First-principles data

At the HSE06 level, Tc on Ti's site in tetragonal SrTiO3 [I4/mcm] (charge -1, spin 1, about C2h symmetry, nucleus: Ti with 6 O at 1.87 to 2.00 Å, 3.88 Å from the atom with the most spin, mean of 2 alike) (remark: hardly checked against measurements for such a metal; some of the distortion may be the host's own) shows a principal ⁴⁷Ti hyperfine value (smallest in size) of -0.04 MHz, a principal ⁴⁷Ti hyperfine value (middle in size) of 0.29 MHz, a principal ⁴⁷Ti hyperfine value (largest in size) of -1.49 MHz and a core-polarization part of the isotropic ⁴⁷Ti hyperfine coupling of -1.41 MHz.
At the HSE06 level, interstitial Ti in diamond cubic silicon [No. 227] (charge 0, spin 1, about C3v symmetry, nucleus: Ti with 10 Si at 2.43 to 2.78 Å, part of the defect and with the most spin) (remark: transition-metal guests' couplings missed their lab check; the ground state is unsure; much of the isotropic part may be the PAW potential's error; the orbital term is left out, and may be large) shows a principal ⁴⁷Ti hyperfine value (smallest in size) of 15.4 MHz, a principal ⁴⁷Ti hyperfine value (middle in size) of 15.4 MHz, a principal ⁴⁷Ti hyperfine value (largest in size) of 20.4 MHz and a core-polarization part of the isotropic ⁴⁷Ti hyperfine coupling of 31.5 MHz.
According to HSE06, the complex formed by interstitial N and Ti replacing Si in 4H-silicon carbide (4H polytype, charge 0, spin 1/2, on the quasi-cubic site of Si, about Cs symmetry, nucleus: Ti with 1 N at 1.92 Å and 4 C at 2.01 to 2.06 Å, part of the defect, 1.92 Å from the atom with the most spin) (remark: transition-metal guests' couplings missed their lab check) has a principal ⁴⁷Ti hyperfine value (smallest in size) of 2.37 MHz, a principal ⁴⁷Ti hyperfine value (middle in size) of 2.52 MHz, a principal ⁴⁷Ti hyperfine value (largest in size) of 4.13 MHz and a core-polarization part of the isotropic ⁴⁷Ti hyperfine coupling of -0.95 MHz.
At the HSE06 level, Ru replacing Ti in rutile (titania) (charge +1, spin 3/2, about D2h symmetry, nucleus: Ti with 6 O at 1.90 to 2.00 Å, 3.01 Å from the atom with the most spin, mean of 2 alike) (remark: hardly checked against measurements for such a metal) shows a principal ⁴⁷Ti hyperfine value (smallest in size) of -2.87 MHz, a principal ⁴⁷Ti hyperfine value (middle in size) of -3.23 MHz, a principal ⁴⁷Ti hyperfine value (largest in size) of -4.39 MHz and a core-polarization part of the isotropic ⁴⁷Ti hyperfine coupling of -0.07 MHz.
According to HSE06, the complex formed by Ti replacing Hf and Al replacing Hf in ordered Hf<sub>0.5</sub>Zr<sub>0.5</sub>O<sub>2</sub> [No. 7] (polar orthorhombic phase, Hf and Zr in alternate (001) planes, charge -2, spin 1/2, about C1 symmetry, nucleus: Ti with 6 O at 1.98 to 2.19 Å, part of the defect and with the most spin) (remark: transition-metal guests' couplings missed their lab check; much of the isotropic part may be the PAW potential's error; the orbital term is left out, and may be large) has a principal ⁴⁷Ti hyperfine value (smallest in size) of 14.8 MHz, a principal ⁴⁷Ti hyperfine value (middle in size) of 37.1 MHz, a principal ⁴⁷Ti hyperfine value (largest in size) of 74.9 MHz and a core-polarization part of the isotropic ⁴⁷Ti hyperfine coupling of 61.2 MHz.
At the HSE06 level, the complex formed by Ti replacing Hf and Sc replacing Hf in hafnium dioxide [No. 29] (charge 0, spin 1/2, about C1 symmetry, nucleus: Ti with 7 O at 1.98 to 2.28 Å, part of the defect, 2.03 Å from the atom with the most spin) (remark: transition-metal guests' couplings missed their lab check; a lower, rearranged state exists; much of the isotropic part may be the PAW potential's error; the electron may be partly the host's own; the orbital term is left out, and may be large) shows a principal ⁴⁷Ti hyperfine value (smallest in size) of 3.79 MHz, a principal ⁴⁷Ti hyperfine value (middle in size) of 4.25 MHz, a principal ⁴⁷Ti hyperfine value (largest in size) of 4.55 MHz and a core-polarization part of the isotropic ⁴⁷Ti hyperfine coupling of -1.78 MHz.